Calculated properties

compound; symmetry; case; functional; remark; result
amorphous In-Ga-Zn-O (In:Ga:Zn = 1:3:2); -; "Zn atom (bonded to 5 O; to 4 O without the defect; 2.67 Å from the defect) at interstitial H (charge -1; as a hydroxyl; nearest metals Ga at 2.4 Å, Zn at 2.7 Å, Ga at 2.9 Å, In at 3.1 Å and In at 3.2 Å)"; r²SCAN; "such values missed their lab check; a learned potential made the glass; metals trap two of the electrons, and in HSE06 such forms are almost never as stable as charge +1; includes a lasting rearrangement of the glass"; "⁶⁷Zn quadrupolar coupling constant C_Q 19.4 MHz; EFG asymmetry parameter η 0.88"
second transition state in the aqueous cleavage of the Si-O bond of Si(OH)3-OAl(OH)3⁻ (a cluster model of a silicate of Al) by HF; -; "3 further explicit waters, etchant at 1 mol/L, associative path; at this point: 2 H transfers"; B3LYP-D4/C-PCM; -; "Si–O(leaving group) distance 1.715 Å; imaginary-mode frequency νi (magnitude) 806 1/cm"
Cl atom transfer from adsorbed SiClOH to the Si-terminated Mo5Si3(110) surface, leaving SiOH*; -; -; optB88-vdW//rev-vdW-DF2; not checked against measurements; reaction energy with each species adsorbed separately -0.29 eV
Ge(111), with one F on each top Ge atom; -; "etch step (*Ge)2GeF2 + HF(g) → (*Ge)GeF3 + *GeH (HF breaking the Ge-Ge back bond; once the site has reacted with 1 F2), 1.25 nm² cell"; rev-vdW-DF2//r2SCAN+rVV10; "not checked against measurements; an adsorbed atom starts beneath the surface"; energy change on adsorption of the intact reactant (negative if bound) -0.30 eV
the reaction CoH(tmeda)Cl* → Co(tmeda)Cl* + H* on Al/Co-terminated CoAl(110); -; tmeda: tetramethylethylenediamine; harmonic transition-state theory on RPBE//rev-vdW-DF2; -; log10 of the reverse rate coefficient in s⁻¹ per surface site at 300 °C, for unit coverages of the reacting species 10.3
monoclinic B4C; Cm; copper interstitial (Cu_i); r²SCAN; -; shortest Cu–B bond length, q = -1 1.93 Å
the aqueous oxidation of the Si-Si bond of Si(SiH3)(OH)2-SiH3 (a cluster model of silicon) by H2O2 with H3O⁺; -; 3 further explicit waters, etchant at 1 mol/L, its parts already together, multistep oxidation; ωB97M-V/SMD//B3LYP-D4; this method missed its lab check; "gas-phase electronic term ΔE‡_gas of the Gibbs energy of activation at 25 °C -22.2 kJ/mol; implicit-solvent correction to the activation free energy at 25 °C 54.4 kJ/mol; ZPE contribution to ΔG‡ at 25 °C 3.0 kJ/mol; thermal enthalpy correction to ΔG‡ (excluding ZPE) at 25 °C -1.6 kJ/mol; −TΔ‡S (25 °C) 57.0 kJ/mol"
the Zr vacancy on Al/Zr-terminated P6/mmm Zr4Al3(10-11); -; top atoms shifted to the lowest form found in the cut's own cell; PBEsol; the same calculation in r2SCAN missed its lab check on pure metals' adatoms; "diffusion barrier Em along [010] 1.54 eV; Arrhenius activation energy for diffusion (formation + migration) in direction [010], stoichiometric material at 300 °C 2.37 eV"